First-principles data

OFR2 gives a Cl-for-Se substitution (6-fold site) in Sb2SeTe2 (P-1, #2) (1 out of 6) (remark: doubtful: it includes the strain energy of another functional's geometry) a substitution energy of -0.11 eV.
MGGAC gives Al3Ga4P7 (Imm2, #44) a calculated widest gap near the Fermi level of 2.306 eV and a calculated gap between filled and empty levels of 2.306 eV.
r²SCAN gives SnTaO3 (C2) a lattice constant a of 5.307 Å, a lattice constant b of 9.179 Å, a lattice constant c of 7.047 Å and a β of the conventional cell of 103.4 °.
r2SCAN+SOC predicts that the (100) surface of ZrAg2 (I4/mmm) (5.3 Å film) (remark: doubtful) has a density of states within about 0.2 eV of the Fermi level of 0.733 states/eV per atom.
r2SCAN+SOC predicts that the (001) Au4La surface (I4/mmm, #139) (slab thickness = 9.7 Å) has a work function of 3.84 eV.
r2SCAN+D3(BJ)-ATM gives a Sr-for-Ba substitution (10-fold site) in Ba2Bi2Ge (C2/m, #12) (1 out of 12) a substitution energy of 0.41 eV.
GGA-PBEsol predicts that Ti3Ni13 (P-6m2) has a lattice constant a of 5.004 Å and a lattice constant c of 8.160 Å.
GGA-PBEsol predicts that Co4NiPd (Amm2, #38) has a density of states within about 0.2 eV of the Fermi level of 0.889 states/eV per atom, a spin polarisation near the Fermi level of -66.58 % and a largest spin moment on one atom of 1.762 μB.